Computed values

DFT (r2SCAN) predicts that Nb2RuAu [P4/mmm] has a nearest neighbours (Nb–Ru) of 2.72 Å and a nearest neighbours (Au–Au) of 2.91 Å.
r²SCAN+rVV10 predicts that tetragonal MgSrSb2 [No. 129] has a nearest neighbours (Mg–Sb) of 2.87 Å, a nearest neighbours (Sb–Sb) of 3.16 Å and a nearest neighbours (Sr–Sb) of 3.43 Å.
r²SCAN+rVV10 predicts that monoclinic Cd2KRbBr6 [No. 15] has a nearest neighbours (Cd–Br) of 2.59 Å, a nearest neighbours (K–Br) of 3.25 Å and a nearest neighbours (Rb–Br) of 3.30 Å.
DFT (r2SCAN) predicts that tetragonal Mn2TiC [No. 129] has a nearest neighbours (Mn–C) of 1.97 Å, a nearest neighbours (Ti–C) of 2.10 Å and a nearest neighbours (Mn–Mn) of 2.52 Å.
DFT (r2SCAN) gives monoclinic WTa3 [No. 8] a nearest neighbours (Ta–W) of 2.79 Å and a nearest neighbours (W–W) of 2.79 Å.
r²SCAN+U predicts that Yb5Mn2O12 [C2/m] has a nearest neighbours (Mn–O) of 1.87 Å and a nearest neighbours (Yb–O) of 2.22 Å.
r²SCAN+rVV10 gives monoclinic RuY4Cl4 [No. 15] a nearest neighbours (Y–Cl) of 2.82 Å and a nearest neighbours (Y–Ru) of 2.86 Å.
DFT (r2SCAN) gives orthorhombic PtMn2Zr6 [No. 71] a nearest neighbours (Mn–Mn) of 2.53 Å, a nearest neighbours (Zr–Mn) of 2.59 Å and a nearest neighbours (Zr–Pt) of 2.82 Å.
r²SCAN+rVV10 gives rhombohedral InK2RbCl6 [No. 146] a nearest neighbours (In–Cl) of 2.53 Å, a nearest neighbours (K–Cl) of 3.05 Å and a nearest neighbours (Rb–Cl) of 3.11 Å.
r²SCAN+rVV10 predicts that rhombohedral Bi4SnLa8Te3 [No. 166] has a nearest neighbours (La–Sn) of 3.24 Å, a nearest neighbours (La–Bi) of 3.26 Å and a nearest neighbours (La–Te) of 3.29 Å.
DFT (r2SCAN) gives hexagonal PdScAs [No. 189] a nearest neighbours (Pd–As) of 2.53 Å and a nearest neighbours (Sc–As) of 2.75 Å.
DFT (r2SCAN) gives PdAu3Sn4 [P2/c] a nearest neighbours (Pd–Sn) of 2.75 Å and a nearest neighbours (Au–Sn) of 2.80 Å.
DFT (r2SCAN) predicts that tetragonal Zn2VTi5 [No. 139] has a nearest neighbours (Ti–Ti) of 2.74 Å, a nearest neighbours (Ti–V) of 2.74 Å and a nearest neighbours (Zn–Zn) of 2.74 Å.
r²SCAN+rVV10 gives monoclinic CoTe2I [No. 12] a nearest neighbours (Co–Te) of 2.49 Å and a nearest neighbours (Co–I) of 2.56 Å.
r²SCAN+rVV10 gives orthorhombic GaK2RbAs2 [No. 72] a nearest neighbours (Ga–As) of 2.55 Å, a nearest neighbours (K–As) of 3.22 Å and a nearest neighbours (Rb–Rb) of 3.39 Å.
DFT (r2SCAN) predicts that Ca3Pt9GeB2 [P-3m1] has a nearest neighbours (Pt–B) of 2.09 Å, a nearest neighbours (Pt–Ge) of 2.51 Å and a nearest neighbours (Ca–Pt) of 2.86 Å.
r²SCAN+rVV10 predicts that EuZrSb2 [R-3m] has a nearest neighbours (Zr–Sb) of 2.95 Å and a nearest neighbours (Eu–Sb) of 3.17 Å.
r²SCAN+rVV10 gives monoclinic C10H8Br2CuN2 [No. 15] a nearest neighbours (H–C) of 1.08 Å, a nearest neighbours (N–C) of 1.33 Å, a nearest neighbours (N–Cu) of 2.02 Å and a nearest neighbours (Cu–Br) of 2.42 Å.
DFT (r2SCAN) predicts that tetragonal Al4Ga3PdCa2 [No. 115] has a nearest neighbours (Ga–Al) of 2.53 Å, a nearest neighbours (Pd–Al) of 2.53 Å and a nearest neighbours (Ca–Al) of 3.22 Å.
DFT (r2SCAN) predicts that monoclinic Pt2BaSb2 [No. 11] has a nearest neighbours (Pt–Sb) of 2.70 Å and a nearest neighbours (Ba–Pt) of 3.29 Å.
r²SCAN+rVV10 gives trigonal bismuth telluride chloride (BiTeCl) [No. 156] a nearest neighbours (Bi–Cl) of 2.97 Å and a nearest neighbours (Bi–Te) of 3.01 Å.
DFT (r2SCAN) predicts that monoclinic Ni4MgCa5 [No. 12] has a nearest neighbours (Ni–Ni) of 2.30 Å, a nearest neighbours (Mg–Ni) of 2.52 Å and a nearest neighbours (Ca–Ni) of 2.80 Å.
DFT (r2SCAN) predicts that monoclinic Al3Pt2MgLa2 [No. 8] has a nearest neighbours (Pt–Al) of 2.53 Å, a nearest neighbours (Mg–Pt) of 2.67 Å and a nearest neighbours (La–Pt) of 3.02 Å.
DFT (r2SCAN) predicts that orthorhombic Ga3ZnY4 [No. 44] has a nearest neighbours (Ga–Ga) of 2.58 Å, a nearest neighbours (Zn–Ga) of 2.69 Å, a nearest neighbours (Y–Ga) of 3.04 Å and a nearest neighbours (Y–Zn) of 3.06 Å.
DFT (r2SCAN) predicts that hexagonal Al3MgLa2 [No. 194] has a nearest neighbours (Al–Al) of 2.81 Å, a nearest neighbours (Mg–Al) of 2.94 Å and a nearest neighbours (La–La) of 3.18 Å.
r²SCAN+rVV10 predicts that Cs3AcPu2Se6 [C2/m] has a nearest neighbours (Pu–Se) of 2.96 Å, a nearest neighbours (Ac–Se) of 3.10 Å and a nearest neighbours (Cs–Se) of 3.55 Å.
r²SCAN+rVV10 predicts that CsRb3Br4 [Cmmm] has a nearest neighbours (Rb–Br) of 3.40 Å and a nearest neighbours (Cs–Br) of 3.55 Å.
r²SCAN+rVV10 gives Ba2ScZrSe6 [Fm-3m] a nearest neighbours (Sc–Se) of 2.60 Å, a nearest neighbours (Zr–Se) of 2.62 Å and a nearest neighbours (Ba–Se) of 3.69 Å.
DFT (r2SCAN) predicts that monoclinic ZrHfSc3 [No. 12] has a nearest neighbours (Zr–Zr) of 2.77 Å, a nearest neighbours (Hf–Zr) of 3.04 Å, a nearest neighbours (Sc–Zr) of 3.07 Å and a nearest neighbours (Sc–Sc) of 3.14 Å.
r²SCAN+U predicts that orthorhombic FeBa3O5 [No. 69] has a nearest neighbours (Fe–O) of 1.78 Å and a nearest neighbours (Ba–O) of 2.64 Å.
DFT (r2SCAN) gives monoclinic Zn3AuPd6 [No. 11] a nearest neighbours (Pd–Zn) of 2.55 Å, a nearest neighbours (Pd–Pd) of 2.69 Å and a nearest neighbours (Pd–Au) of 2.78 Å.
DFT (r2SCAN) gives Nb4Ru4Ir5 [I4/m] a nearest neighbours (Ru–Ru) of 2.62 Å and a nearest neighbours (Nb–Ir) of 2.68 Å.